DFT results

With r2SCAN, we obtain for La2CuPdO6 [P21/c] a nearest-neighbour Cu–O distance of 1.99 Å, a nearest-neighbour Pd–O distance of 2.03 Å and a nearest-neighbour La–O distance of 2.41 Å. With r2SCAN, we obtain for monoclinic HgPbCaO₄ [P2/m] a m_e* at 7° from [101̄] of 0.23 m₀, an electron effective mass along [010] of 0.25 m₀ and an electron effective mass m* along a direction tilted 23° from the reciprocal axis a* of 0.26 m₀. With r2SCAN, we obtain for trigonal RhLiRb₂H₆ [P3̄m1] a size of the H NMR quadrupolar coupling C_Q of 0.068 MHz and a frequency of the uppermost H NQR line of 0.053 MHz. Calculations on orthorhombic SnInBa [Imm2] with r2SCAN yield an interband part of Im ε(ω) at a photon energy of 3 eV of 15 and an interband part of Im ε(ω) at a photon energy of 5 eV of 5.4. With r2SCAN, we obtain for monoclinic Co₂EuCeGe₂C [Cm] a volume per atom of 17.4 A^3/atom. Calculations on tetragonal WSrLiF₈ [I4̄] with r2SCAN+U yield a magnitude of m_s(W) with SOC of 0.50 μB and a net spin magnetisation including spin-orbit coupling of 0.99 μB per formula unit. Calculations on tetragonal Pd₄Y₂GeSi₃ [P4̄m2] with r2SCAN yield a density of states at the Fermi level of 0.44 per eV per atom. Calculations on CeBrCl2 [P21/m] with r2SCAN+U yield a formation energy of -2.56 eV per atom. Calculations on LiMn2O4 [C2/m] with r2SCAN+U yield an elastic constant C11 of 221 GPa, an elastic constant C12 of 73.5 GPa, an elastic constant C13 of 86.3 GPa, an elastic constant C22 of 279 GPa, an elastic constant C23 of 64.0 GPa and an elastic constant C33 of 244 GPa. With r2SCAN, we obtain for orthorhombic KH₂Te [Cmcm] a smallest hydrogen–hydrogen separation d_min of 0.75 Å, a nearest-neighbour K–H distance of 2.96 Å and a smallest tellurium–tellurium separation d_min of 3.09 Å. Calculations on Mg3Pt2Zn2 [C2/m] with r2SCAN yield a calculated band-gap energy of 0.00 eV. Calculations on tetragonal Sn₂Ca₃ [P4₃2₁2] with r2SCAN + spin-orbit coupling yield a spin splitting of the valence band of 23 meV and a spin-splitting energy ΔE (CB) of 2 meV. Calculations on YBiNi2O6 [R3] with r2SCAN+U yield a logarithmic volume derivative of the magnetic moment of 0.11 and an incompressibility K of 146 GPa. With HSE06, we obtain for Cs2PoBr4Cl2 [I4/mmm] a calculated band-gap energy of 3.30 eV. Calculations on monoclinic UAlNaO₅ [C2/c] with r2SCAN yield a size of the Al NMR quadrupolar coupling C_Q of 2.98 MHz, a frequency of the uppermost Al NQR line of 0.813 MHz, a principal EFG component V_zz at the U site of -8.93 ×10²¹ V/m² and an asymmetry parameter of the electric field gradient at U of 0.65. Calculations on orthorhombic Ni₄YAs [Cmmm] with r2SCAN yield an unscreened Drude plasma energy of 4.52 eV, a minimum Drude plasma frequency over polarization directions of 3.96 eV, a position of the lowest plasmon resonance of 16.44 eV, a LSPR quality factor −ε′/ε″ (λ = 633 nm) of 0.54, an absorptance averaged over the solar spectrum in the opaque limit of 35 % and a visible light transmittance of a 10 nm film of 33 %.